| Formula | Space group | Case | Functional | Remark | CBM depth below vacuum [eV] | measured |
|---|---|---|---|---|---|---|
| In2 S1 Se1 | R3m, rhombohedral | sheet, 4-layer | HSE06@PBE | doubtful | 4.97 | - |
| Hg5 S2 Se2 Te1(100) surface | Imm2, orthorhombic | thickness t = 8.7 Å | DFT-PBE | - | 4.63 | - |
| Hf1 S1 Se1 | Cm, monoclinic | sheet, 1-layer slab | DFT (r2SCAN) | - | 5.00 | - |
| alpha-SnO | - | sheet, 4-layer | optB86b-vdW | - | 4.07 | SnO (P4/nmm): electron affinity = 3.8 eV (printed film about 4 nm thick, UPS) |